We ran HSE06+D3(BJ) on a neutral F interstitial in In8Se7S (P3m1) (48-atom cell) and found that its calculated largest Eg near the Fermi energy is 0.821 eV and its calculated gap between the highest occupied and lowest unoccupied levels is 0.000 eV.
When a neutral Ti-on-Ru antisite (site 2 of 2) in Ti3Ru2 (P4/mmm) (40-atom cell) is calculated with BEEF-vdW, the D(E) averaged from about 0.4 eV below to about 0.4 eV above EF is 0.727 states/eV per atom.